Calculated properties

YScTl<sub>2</sub>Se<sub>4</sub> (space group P2/m) by vdW-DF-cx => conduction-band effective mass 0.78 m₀
CuGaF<sub>4</sub> (space group P-43m), under an applied pressure of 4 GPa by r2SCAN (remark: doubtful) => length of lattice vector a 4.351 angstrom, average nearest-neighbor distance 1.817 angstrom
ZnSnBi<sub>2</sub> (space group P4/mmm) by PBEsol (remark: doubtful: it relaxed to a cell whose proportions differ from the given one's by over 8%) => average volume per atom 25.8 Å3/atom
C2H6IP (space group Pbca) by HSE06+D3 => calculated lowest direct bandgap 4.083 eV